Computed values

According to r²SCAN+rVV10, a (10-13)-oriented surface of CsMgBi (P6_3/mmc) has a specific surface energy of 0.4 J m-2. At the r2SCAN level, a (0001)-oriented surface of CaTa2O4 (P-6m2) shows an ionisation energy of 2.4 eV.